Simulation summary

compound, space group, system, functional, mixing enthalpy ΔH_mix [meV per atom], interaction parameter of mixing Ω_mix [eV per shared site], density [g/cm3], excess volume relative to Vegard's law [%]
(In0.25La0.75)2O3, Ia-3, random solid solution, r²SCAN, 64.8, 0.864, 6.12, 0.3